[r2SCAN+rVV10] hydroxylated α-Al2O3(0001), with 15.3 bridging OH per nm², reaction O-H* + Si(NMe2)4 → O-Si(NMe2)3* + HNMe2 (first ligand exchange), 1.37 nm² cell: post-reaction bond distance R(Si-O) of the newly formed bond = 1.63 Å